First-principles data

When AlGaAs₂(100) (P4̄m2) [zincblende (110)]/CaCrO₄(101) (I4₁/amd) is calculated with r2SCAN+rVV10, the separation work is 0.96 J/m^2, the minimum interfacial distance is 1.80 Å and the interface dipole is -1.05 eV.
When Ga₂AsP(112) (P4̄m2) [zincblende (110)] covered by ZnGeAs₂(110) (I4̄2d), fit 2 is calculated with r2SCAN+rVV10 with HSE06 band edges (remark: not checked against measurements), the valence band offset E_v(ZnGeAs₂) − E_v(Ga₂AsP) is 0.28 eV and the conduction band offset E_c(ZnGeAs₂) − E_c(Ga₂AsP) is -0.45 eV.
When NiTe₂(0001) (P3̄m1)/Rb₂PtCl₆(111) (Fm3̄m) is calculated with r2SCAN+rVV10 (remark: this method failed a lab check: work of separation), the separation work is 0.27 J/m^2.
We ran r2SCAN+rVV10 on P21/m MoTe2(001) on P2/c LuTaO4(11-1) and found that its minimum interfacial distance is 3.11 Å and its interface dipole is -0.64 eV.
When Ta₃Al₂C(110) (P4₁32)/Mg₂Sn(110) (Fm3̄m) is calculated with r2SCAN+rVV10, the minimum interfacial distance is 2.73 Å and the interface dipole is -0.01 eV.
When In(101) (I4/mmm)/Ta₂O₅(100) (C2/c) is calculated with r2SCAN+rVV10 (remark: this method failed a lab check: work of separation), the separation work is 0.46 J/m^2.
When GdVO₄(100) (I4₁/amd)/Ba₃P₄(010) (Fdd2) is calculated with r2SCAN+rVV10, the separation work is 0.75 J/m^2, the minimum interfacial distance is 2.66 Å and the interface dipole is 1.33 eV.
We ran r2SCAN+rVV10 on CoSi₂(111) (Fm3̄m)/CaMg₂As₂(0001) (P3̄m1) and found that its minimum interfacial distance is 2.45 Å and its interface dipole is 2.57 eV.
When the Si(110)–CuGa₂ interface is calculated with DFT (r2SCAN), the areal energy density of the interface is 0.78 J/m^2.
When Au(111) on top of β-NaFeO2-structured MgSiN₂(100) is calculated with r2SCAN+rVV10 (remark: this method failed its lab check), the ideal work of separation (W_sep) is 1.42 J/m^2, the W_adh (upper limit 2 × metal surface energy) is 1.42 J/m^2 and the Young's contact angle is 81 deg.
When ML ZrSe₃ contacted by TiSe₂ is calculated with r2SCAN+rVV10, the ideal work of separation (unrelaxed) is 0.276 J/m^2, the vertical separation d_z at the interface is 3.426 Å, the WF of the contact is 5.527 eV and the vacuum level change (sheet-covered minus bare surface) is -0.174 eV.
When the 6H-SiC(0001̄)–ZrIr₂ interface is calculated with DFT (r2SCAN), the areal energy density of the interface is 1.40 J/m^2.
When Pb(100) (Fm3̄m)/Cu₂ZnGeSe₄(001) (I4̄2m) is calculated with r2SCAN+rVV10, the minimum interfacial distance is 2.75 Å and the interface dipole is -0.58 eV.
When amorphous Ti0.7Zr0.3O2 on 4H-SiC is calculated with r2SCAN with hybrid band edges (remark: a learned potential made the glass; this method failed a lab check: barrier for electrons), the conduction band offset (CBO, Ti₀.₇Zr₀.₃O₂ relative to 4H-SiC) is -0.477 eV.
When SiC(110) (F4̄3m)/GeTe(100) (Fm3̄m) is calculated with r2SCAN+rVV10, the separation work is 1.47 J/m^2, the minimum interfacial distance is 2.05 Å and the interface dipole is 0.93 eV.
When R-3m Bi(0001) on I4/mmm La2BiO2(101) is calculated with r2SCAN+rVV10, the separation work is 0.62 J/m^2, the minimum interfacial distance is 3.13 Å and the junction contact potential is 2.05 eV.
When CuZn(110) on LiCl(001) (rock salt structure) is calculated with r2SCAN+rVV10 with HSE06 band edges, the E_c − E_F at the interface is 4.34 eV.
When Pm-3m SrHg(110) on Cc Cu2SnS3(010) is calculated with r2SCAN+rVV10, the minimum interfacial distance is 2.90 Å and the interface dipole is -1.71 eV.
We ran r2SCAN+rVV10 on LaPt₂(110) (Fd3̄m)/MgAl₂O₄(110) (Fd3̄m) and found that its minimum interfacial distance is 2.23 Å and its interface dipole is -0.29 eV.
When BeO(101̄0) (P6₃mc)/MnTiO₃(0001) (R3̄) is calculated with r2SCAN+rVV10, the separation work is 1.39 J/m^2, the minimum interfacial distance is 1.85 Å and the interface dipole is 1.76 eV.
We ran r2SCAN+rVV10 with HSE06 band edges on Mo₀.₂₅W₀.₇₅S₂/SnS bilayer and found that its conduction band offset E_c(Mo₀.₂₅W₀.₇₅S₂) − E_c(SnS) is -0.856 eV.
When HfO₂(111̄) (P2₁/c)/Ta(100) (Im3̄m) is calculated with r2SCAN+rVV10 (remark: an idealized interface; this method failed its lab check), the inverse interfacial capacitance density including ionic relaxation is -0.5 m²/F and the excess equivalent oxide thickness Δt_eq with ions relaxed in the field is -0.2 Å.
When ZnSnAs₂(110) (I4̄2d) covered by Ge(110) (Fd3̄m) is calculated with r2SCAN+rVV10 (remark: not checked against measurements), the valence band offset E_v(Ge) − E_v(ZnSnAs₂) is 0.41 eV and the conduction band offset E_c(Ge) − E_c(ZnSnAs₂) is 0.50 eV.
When CuZn(110) on top of orthorhombic perovskite-structured NaTaO₃(010) is calculated with r2SCAN+rVV10, the film–substrate separation is 2.42 Å.